Computed values

According to harmonic transition-state theory on optB88-vdW//rev-vdW-DF2, the reaction SiFI3* → SiFI2* + I* on Si/Ti-terminated C54-TiSi2(131) (axes a < b < c) (remark: the same calculation in rev-vdW-DF2 missed its lab check on barriers; an adsorbate has partly split; close to its periodic image, so may depend on the cell's size; it probably has a faster way to split; no saddle, as the path falls straight to the products) has a log10 of the forward rate constant in s⁻¹ (200 °C) of 13.0, a log10 of the forward rate constant in s⁻¹ (300 °C) of 13.1 and a log10 of the forward rate constant in s⁻¹ (400 °C) of 13.1.